Calculated properties

When Cs$_{4}$ZnO$_{3}$ (space group P2$_{1}$/c) is calculated with r2SCAN+rVV10, the average atomic basin volume of cesium from Bader analysis is 34.0 Å³, the average atomic basin volume of zinc from Bader analysis is 13.7 Å³ and the average atomic basin volume of oxygen from Bader analysis is 18.2 Å³. When Ba3Rh2In2 (space group Pbcm) is calculated with r²SCAN, the density of electronic states at ε$_{F}$ is 0.61 per eV per atom. We ran r²SCAN on MgAg$_{8}$ (space group I4/mmm) and found that its E$_{f}$ is -0.05 eV per atom. We ran r²SCAN on Sc$_{5}$AlSn$_{3}$ (space group P6$_{3}$/mcm) and found that its electric field gradient V$_{zz}$ at Al is -0.33 ×10²¹ V/m², its asymmetry parameter η of the Al EFG tensor is 0.00, its Al quadrupolar coupling constant C$_{Q}$ (absolute value) is 1.18 MHz, its highest Al NQR frequency is 0.354 MHz, its electric field gradient V$_{zz}$ at Sn is 8.66 ×10²¹ V/m² and its asymmetry parameter η of the Sn EFG tensor is 1. We ran r²SCAN on Hf$_{2}$Zn$_{2}$In (space group Cmmm) and found that its bulk modulus K is 117 GPa. We ran r²SCAN on Pd$_{5}$AlSb (space group P4/mmm) and found that its calculated SOC-corrected band gap is 0.00 eV. We ran r²SCAN on CaAgAu (space group C2/m) and found that its average atomic basin volume of calcium from Bader analysis is 14.4 Å³, its average atomic basin volume of silver from Bader analysis is 24.4 Å³ and its average atomic basin volume of gold from Bader analysis is 29.0 Å³. We ran r²SCAN on Mg$_{4}$PtZn (space group F$\bar{4}$3m) and found that its bulk modulus K is 55 GPa. We ran r²SCAN on BaTa2O6 (space group C2/m) and found that its bulk modulus K is 94 GPa. We ran r²SCAN on Na$_{5}$SbO$_{5}$ (space group C2/c) and found that its ΔE$_{hull}$ is 0.0 meV per atom, its cohesion energy is 3.72 eV per atom, its volumetric mass density is 3.44 g/cm^3 and its formation enthalpy with spin-orbit coupling is -1.707 eV per atom. We ran r²SCAN on Yb7Ni4Sn13 (space group P4/m) and found that its modulus of rigidity (G) is 34.7 GPa, its elastic modulus (E) is 89.0 GPa, its lateral contraction ratio ν is 0.28, its volumetric mass density is 8.89 g/cm^3, its bulk modulus is 68.3 GPa and its universal anisotropy is 0.11. When GaUCl$_{6}$ (space group C2/m) is calculated with r2SCAN+rVV10, the abs(m$_{spin}$) on U (SOC) is 1.03 μB.